Calculations on the aqueous reaction SiF3(CH2SiH3) + H3PO4 → SiH3(CH3) + SiF3(OP(O)(OH)2) (undissociated molecules at 1 mol/L in pure water, no explicit solvent) with ωB97M-V/SMD//B3LYP-D4 (remark: checked against only a few measurements) yield a ΔG$_{rxn}$ at 25 °C of -57.2 kJ/mol and an electronic reaction energy of -59.3 kJ/mol.